Calculated properties

| Compound | Symmetry | System | Theory | Remark | Result |
|---|---|---|---|---|---|
| YAu5 | F-43m | neutral Au vacancy (6-fold site), 24-atom cell | r2SCAN+SOC | - | mean density of states in a window of roughly ±0.4 eV centred on EF 0.429 states/eV per atom |
| HfVS₂Se₂ | - | In substitutional on vanadium (In_V) in a sheet, sublattice concentration 1/6 | DFT (r2SCAN) | - | mean density of states in a window of roughly ±0.4 eV centred on EF 0.322 states/eV per atom; electron spin polarization in an energy window around EF 76.04 %; cell spin magnetic moment 4.077 μ_B; largest single-site spin moment (m_max) 1.536 μ_B |
| LuAg₄ | #12 | neutral Lu on the Ag site (LuAg), periodic cell with 30 atoms | HISS | - | mean density of states in a window of roughly ±0.4 eV centred on EF 0.243 states/eV per atom |
| V₇Pd | #139 | - | r2SCAN+rVV10 | - | mean density of states in a window of roughly ±0.4 eV centred on EF 0.983 states/eV per atom |
| Al₅BN₃As₃ | #156 | - | hybrid DFT (HSE06) | - | mean density of states in a window of roughly ±0.4 eV centred on EF 0.057 states/eV per atom |
| Ti₄MoRh₁₁ | #40 | far configuration | LAK | - | mean density of states in a window of roughly ±0.4 eV centred on EF 0.778 states/eV per atom |
| Ge₃C₂ | #44 | neutral Ge vacancy (VGe) (next to 2 C), periodic cell with 30 atoms | DFT-PBEsol | doubtful: it relaxed to a cell whose proportions differ from the given one's by over 8% | mean density of states in a window of roughly ±0.4 eV centred on EF 0.146 states/eV per atom |
| theta-Al₂Cu | #140 | Ni substitutional on Al (NiAl), dopant: Ni, 25% | hybrid DFT (HSE06) | - | mean density of states in a window of roughly ±0.4 eV centred on EF 0.308 states/eV per atom |
| TiCoSi | #129 | neutral Ti on the Si site (TiSi), periodic cell with 24 atoms | hybrid DFT (HSE06) | - | mean density of states in a window of roughly ±0.4 eV centred on EF 0.508 states/eV per atom |
| ordered Hf₀.₅Zr₁.₅Pd | #99 | - | TM | - | mean density of states in a window of roughly ±0.4 eV centred on EF 0.722 states/eV per atom |
| Ca₃Pd₂ | #127 | neutral Pd vacancy (VPd), periodic cell with 30 atoms | DFT (r2SCAN) | - | mean density of states in a window of roughly ±0.4 eV centred on EF 0.460 states/eV per atom |
| Sn₂Te₃ | #166 | Br substitutional on Te (BrTe) (3-fold site), sublattice concentration 1/21 | hybrid DFT (HSE06) | - | mean density of states in a window of roughly ±0.4 eV centred on EF 0.406 states/eV per atom |
| Ta₂Al | #141 | neutral N at an interstitial site (Nᵢ), periodic cell with 24 atoms | DFT-PBEsol | - | mean density of states in a window of roughly ±0.4 eV centred on EF 0.526 states/eV per atom |
| SnSi₅ | #156 | Ge substitutional on Si (GeSi) (site 5 of 10), sublattice concentration 1/30 | DFT-PBEsol | - | mean density of states in a window of roughly ±0.4 eV centred on EF 0.111 states/eV per atom |
| WReS₂Te₂ | #8 | - | vdW-DF-cx | - | mean density of states in a window of roughly ±0.4 eV centred on EF 0.198 states/eV per atom |
| Nb₂Fe | #140 | Mn substitutional on Fe (MnFe), sublattice concentration 1/8 | DFT-PBEsol | - | mean density of states in a window of roughly ±0.4 eV centred on EF 1.199 states/eV per atom |
| Sr₂Pd₂Si₃Ge₃ | #5 | - | MS-PBEl | - | mean density of states in a window of roughly ±0.4 eV centred on EF 0.335 states/eV per atom |
| GaAl₂N₂P | #156 | neutral P self-interstitial (Pᵢ), periodic cell with 24 atoms | optB86b-vdW | - | mean density of states in a window of roughly ±0.4 eV centred on EF 0.085 states/eV per atom |
| TiMo₇ | #123 | neutral Mo on the Ti site (MoTi), periodic cell with 32 atoms | DFT-PBEsol | - | mean density of states in a window of roughly ±0.4 eV centred on EF 0.532 states/eV per atom |
| Ni₆ZnGa₈ | #148 | neutral Ga self-interstitial (Gaᵢ), periodic cell with 30 atoms | SCAN+rVV10 | - | mean density of states in a window of roughly ±0.4 eV centred on EF 0.268 states/eV per atom |
| CaYAuAg | #216 | Cu substitutional on Au (CuAu), sublattice concentration 1/8 | DFT-PBEsol | - | mean density of states in a window of roughly ±0.4 eV centred on EF 0.659 states/eV per atom |
| Co4PdSe8 | I-4m2 | - | HSE12s | - | mean density of states in a window of roughly ±0.4 eV centred on EF 0.330 states/eV per atom |
| Sc₆PtTe₂ | #157 | neutral Sc vacancy (VSc) (12-fold site), periodic cell with 27 atoms | DFT-PBEsol | - | mean density of states in a window of roughly ±0.4 eV centred on EF 0.997 states/eV per atom |
| Pd2AgZn | Fm-3m | Pt substituting for Pd, 1 in 16 | r2SCAN+rVV10 | - | mean density of states in a window of roughly ±0.4 eV centred on EF 0.217 states/eV per atom |